Calculations on CaSr4Zn (P4/mmm, tetragonal) with HSE06 yield a volume of 45.6 Å³/atom.

Calculations on ordered Ca3Mo0.5W0.5O6 (R-3, rhombohedral) (uniaxially strained by +3% along [11-20]) with r2SCAN0 yield a computed smallest direct gap of 5.110 eV.

Calculations on HfS6SnTi (R-3, rhombohedral) with HSE06+D3 yield a computed smallest direct gap of 1.597 eV.

With MACE-MPA-0 (machine-learned potential), we obtain for Al5CoPd3Pt (Pmm2) a bulk modulus of 168 GPa.

With r2SCAN+D3(BJ)-ATM, we obtain for CH7P7O4 (Pc) (-1% biaxial strain in the (100) plane) an electron effective mass of 2.60 m_e.

Calculations on Ag4CoCu5 (P3m1, trigonal) with r²SCAN yield a lattice constant a of 2.716 Å, a lattice constant c of 21.90 Å, a density of 9.595 g/cm³ and a mean distance to the nearest neighbour of 2.615 Å.

With GAM, we obtain for ordered Sc0.2In0.6Al0.2N (Imm2, orthorhombic) (+2% isotropic strain within the (001) plane) an energy relative to the unstrained cell of 5.052 meV/atom and a mean in-plane stress, positive in tension of 2.755 GPa.

With GFN1-xTB (tight binding), we obtain for ordered MoS1.5Te0.25Se0.25 (P1, triclinic) (remark: doubtful: it relaxed to a cell whose proportions differ from the given one's by over 8%) a volume of 18.3 Å³/atom.

With rev-vdW-DF2, we obtain for S2Se2Te2TiW2 (P3m1, trigonal) a density of states within about 0.2 eV of the Fermi level of 0.450 states/eV per atom, a spin polarisation near the Fermi level of 23.70 % and a largest spin moment on one atom of 0.213 μB.

Calculations on HfWO5 (Cm) with r²SCAN yield a volume of 14.2 Å³/atom.

Calculations on PdPt3Se8 (R-3m, rhombohedral) with vdW-DF-cx yield a density of states within about 0.4 eV of the Fermi level of 0.167 states/eV per atom.

Experimentally, unstrained Xe (fcc, Fm-3m) has a band gap of 9.3 eV. With rVV10, we obtain for xenon (P63/mmc, hexagonal) (-3.6% biaxial strain in (0001), no Poisson relaxation) a computed smallest direct gap of 5.751 eV.